## the gas-phase ligand exchange GeCl3CH2CH3 + Zn(C2H5)2 → GeCl2(CH2CH3)2 + Zn(C2H5)Cl
ωB97X-D3(BJ) results
r(Ge–C) for the bond formed in the first product: 1.93 Å
first-product Mayer bond order for the newly created Ge–C bond: 1.04
net atomic charge of Ge in the first product by Hirshfeld partitioning: 0.42 e
distance between the newly bonded Zn and Cl atoms in the second product: 2.11 Å
BO_Mayer(Zn–Cl) of the new bond in product 2: 1.02
q_Hirshfeld(Zn) in product 2: 0.50 e